Computed values

Q: What does ωB97X-D3(BJ) give for the gas-phase formation of Y(HCOO)Cl₂ and HCl from YCl₃ and HCOOH by protonolysis?
A: The Δ_rS(298 K, 1 bar) is -23.9 J/(mol K) and the ZPE correction to ΔH_rxn is -11.3 kJ/mol.

Q: What does ωB97X-D3(BJ) give for the vapor-phase conversion of Nb(CH₃)₃Cl₂ to Nb(N(CH₃)₂)(CH₃)₂Cl₂ by ligand exchange with SiH₃N(CH₃)₂ (byproduct SiH₃CH₃)?
A: The Δ_rS(298 K, 1 bar) is -17.4 J/(mol K) and the ZPE correction to ΔH_rxn is 3.1 kJ/mol.

Q: What does ωB97X-D3(BJ) give for the formation of IrHCl₃I from IrCl₃ and HI by gas-phase oxidative addition?
A: The Δ_rS(298 K, 1 bar) is -140.9 J/(mol K) and the ZPE correction to ΔH_rxn is 9.5 kJ/mol.

Q: What does ωB97X-D3(BJ) give for the gas-phase protolysis MoF5 + (CH3)2NNH2 → Mo(CH3N(CH3)NH)F4 + HF?
A: The Δ_rS(298 K, 1 bar) is -46.9 J/(mol K) and the ZPE correction to ΔH_rxn is -4.2 kJ/mol.